Computed values

At the r2SCAN level, tetragonal PbTe$_2$ (space group I4/mcm) shows a density of states within about 0.2 eV of the Fermi level of 0.061 states/eV per atom.
At the rev-vdW-DF2 level, the (110) facet of monoclinic Pd$_5$Sn (space group C2/m) (t$_{film}$ = 10.8 Å) shows a density of states within about 0.2 eV of the Fermi level of 0.825 states/eV per atom.
At the PBEsol level, the (101) facet of tetragonal ScVAu$_4$ (space group P4/mmm) (t$_{film}$ = 12.8 Å) shows a density of states within about 0.2 eV of the Fermi level of 0.642 states/eV per atom, a spin polarisation near the Fermi level of 25.35 % and a largest spin moment on one atom of 2.032 μB.
At the PBEsol level, the (010) surface of Mg2La3In4 (space group C2/m) (7.4 Å film) shows a density of states within about 0.2 eV of the Fermi level of 0.982 states/eV per atom.
According to PBEsol, the (110) facet of tetragonal NbCo$_2$Al$_3$ (space group P4/mmm) (t$_{film}$ = 4.0 Å) has a density of states within about 0.2 eV of the Fermi level of 0.796 states/eV per atom.
At the r²SCAN+SOC level, the (10$\bar{1}$1) facet of rhombohedral Ag$_3$Ga$_2$ (space group R$\bar{3}$) (t$_{film}$ = 12.0 Å) (remark: doubtful) shows a density of states within about 0.2 eV of the Fermi level of 0.285 states/eV per atom.
According to HSE06, the (101) facet of tetragonal Hf$_5$SnSb$_2$ (space group I4/mcm) (t$_{film}$ = 12.5 Å) has a density of states within about 0.2 eV of the Fermi level of 0.513 states/eV per atom.
According to HSE06, orthorhombic MnAu$_2$Sn$_6$ (space group Immm) has a density of states within about 0.2 eV of the Fermi level of 0.344 states/eV per atom, a spin polarisation near the Fermi level of 11.10 % and a largest spin moment on one atom of 3.957 μB.
According to r2SCAN, the (100) surface of HfNb2Si2 (space group P4/mbm) (10.2 Å film) has a density of states within about 0.2 eV of the Fermi level of 0.701 states/eV per atom.
According to PBEsol, the (001) facet of monoclinic Mg$_4$Co (space group C2/c) (t$_{film}$ = 15.6 Å) has a density of states within about 0.2 eV of the Fermi level of 0.555 states/eV per atom, a spin polarisation near the Fermi level of -18.69 % and a largest spin moment on one atom of 1.061 μB.
At the HSE06 level, the (110) facet of tetragonal Ti$_2$MoSb (space group P4/mmm) (t$_{film}$ = 7.2 Å) shows a density of states within about 0.2 eV of the Fermi level of 0.594 states/eV per atom.
According to r²SCAN+rVV10, the (11$\bar{2}$0) facet of hexagonal MgTi$_5$ (space group P$\bar{6}$m2) (t$_{film}$ = 4.4 Å) has a density of states within about 0.2 eV of the Fermi level of 1.395 states/eV per atom.
At the WC level, the (11$\bar{2}$0) facet of hexagonal TiVC$_2$ (space group P6$_3$/mmc) (t$_{film}$ = 7.4 Å) shows a density of states within about 0.2 eV of the Fermi level of 0.527 states/eV per atom, a spin polarisation near the Fermi level of 49.15 % and a largest spin moment on one atom of 1.113 μB.
According to r2SCAN, the (100) facet of orthorhombic SrPtGa$_3$ (space group Cmcm) (t$_{film}$ = 9.4 Å) (remark: doubtful) has a density of states within about 0.2 eV of the Fermi level of 0.384 states/eV per atom.
According to HSE06, the (110) facet of cubic FeCoAl$_2$ (space group Fm$\bar{3}$m) (t$_{film}$ = 4.0 Å) has a density of states within about 0.2 eV of the Fermi level of 0.176 states/eV per atom, a spin polarisation near the Fermi level of 53.33 % and a largest spin moment on one atom of 3.040 μB.
At the PBEsol level, the (010) surface of PtAg3 (space group C2/m) (8.5 Å film) (remark: doubtful) shows a density of states within about 0.2 eV of the Fermi level of 0.287 states/eV per atom.